DFT-HSE06 predicts that Nb2Co (I4/mcm) has a formation energy per atom of 0.04 eV atom⁻¹.
r2SCANh gives the cesium rubidium calcium fluoride CsRbCaF4 (I4mm, tetragonal) a computed VBM–CBM gap of 7.81 eV.
DFT-PBEsol gives the yttrium gallium nitride YGaN2 (I-42d, tetragonal) (remark: doubtful) an electron effective mass m* of 0.59 m0.
vdW-DF-C09 predicts that the lanthanum copper indium oxide LaCu2InO4 (P-3m1, trigonal) (remark: doubtful: the gap is so narrow that the bands may be inverted) has an electron effective mass m* of 0.39 m0.
DFT-r2SCAN predicts that the cesium silver telluride Cs3AgTe (P6_3/m, hexagonal) (under uniaxial strain of -0.5% in the [0001] direction) has a cell volume per atom of 49.0 Å^3/atom.
PET-OMat-S (machine-learned potential) gives intermetallic LaCu2Ga3 (P6/mmm, hexagonal) (-1.6% biaxial strain parallel to (10-10)) a softest optical mode frequency at q = 0 (negative if unstable) of 73.26 cm⁻¹.
DFT-PBEsol gives the tungsten nitride WN2 (P-6m2, hexagonal) (+2.4% biaxial strain parallel to (10-10), zero out-of-plane strain) a computed smallest valence-to-conduction band gap at the same k-point of 1.149 eV.
DFT-r2SCAN gives the potassium lutetium gallium oxide K2LuGaO4 (P2/m, monoclinic) (lattice fixed to that of K2LuInO4) a computed VBM–CBM gap of 2.49 eV.
PBEsol+D3(BJ) gives KPN2 (Fd-3m) (remark: doubtful: it includes the strain energy of another functional's geometry) a formation energy per atom of -0.70 eV atom⁻¹.
sX-LDA predicts that Bi4P2S3 (P-3m1, trigonal) has an electron effective mass m* of 0.13 m0.
AM05 predicts that intermetallic Mn2Al3In (Fmmm, orthorhombic) has a magnetic moment of 0.48 μ_B/atom.
DFT-PBEsol predicts that intermetallic MgRh2In (Fm-3m, cubic) has a D(E) averaged from about 0.2 eV below to about 0.2 eV above E_F of 0.336 states/eV per atom.
DFT-PBEsol gives the mercury lead sulfide HgPbS2 (P-4m2, tetragonal) (0.5 GPa) a softest optical mode frequency at q = 0 (negative if unstable) of 12.03 cm⁻¹.
MS1 gives intermetallic HfTiNi2W2 (Imm2, orthorhombic) (remark: doubtful: the cell and its end members may not have kept one structure) an excess enthalpy over a mechanical mixture of F-43m HfTiNi4 and F-43m HfTiW4 of 162.0 meV atom⁻¹.
DFT-r2SCAN predicts that Hf4C3N (P4/mmm, tetragonal) has a cell volume per atom of 12.3 Å^3/atom.
DFT (LDA) gives the magnesium yttrium gallium germanide MgYGaGe2 (P3m1, trigonal) a D(E) averaged from about 0.2 eV below to about 0.2 eV above E_F of 0.178 states/eV per atom.
DFT-r2SCAN predicts that Al3P2As (I-4m2, tetragonal) (+1.5% biaxial strain parallel to (001)) (remark: without LO-TO splitting) has a highest optical phonon frequency at Γ of 438 cm⁻¹.
DFT-r2SCAN predicts that MgCd3S2Se2 (Fmm2, orthorhombic) has a cell volume per atom of 26.4 Å^3/atom.
MGGAC gives intermetallic TaW3Rh2 (Cmmm, orthorhombic) a D(E) averaged from about 0.2 eV below to about 0.2 eV above E_F of 0.547 states/eV per atom.
HISS gives intermetallic HfMnAu4 (C2/m, monoclinic) (strained +4.5% in shear between [010] and [100]) a D(E) averaged from about 0.2 eV below to about 0.2 eV above E_F of 0.258 states/eV per atom, a DOS spin polarization near E_F of 12.67 %, a maximum local spin moment of 4.604 μB, a total energy per atom referenced to zero strain of 8.966 meV atom⁻¹ and a shear stress σ_s of 3.530 GPa.
DFT-PBEsol gives the calcium tin sulfide CaSnS2 (P4/mmm, tetragonal) (lattice fixed to that of CaSnSe2) (remark: without LO-TO splitting) a highest optical phonon frequency at Γ of 167 cm⁻¹.
SevenNet-0 (machine-learned potential) gives intermetallic Sc2Ag3 (I4/mmm, tetragonal) a G_H of 18.99 GPa, a Hill Young's modulus E_H of 52.86 GPa, a C11 of 92.12 GPa, a C12 of 74.17 GPa, a C13 of 75.17 GPa and a C33 of 103.7 GPa.
DFT (LDA) predicts that WSi (P4/nmm) has a cell volume per atom of 13.7 Å^3/atom.
PBEsol0 gives ZnGa2SnN4 (I-42m) a computed smallest valence-to-conduction band gap at the same k-point of 2.518 eV.